We ran BEEF-vdW on rescaled rev-vdW-DF2 geometries on P_i in the subsurface of the TiN(100) face (1.4 P atoms/nm², most stable site 2.15 to 4.3 Å deep) (remark: the same calculation in rev-vdW-DF2 missed its lab check on pure metals; metastable, as a structure with a displaced host atom lies over 1 eV lower) and found that its E_abs = E(host + P) − E(host) − [E(PH3, gas) − 3/2 E(H2, gas)] is 8.36 eV and its energy relative to the adsorbed state P* is 8.40 eV.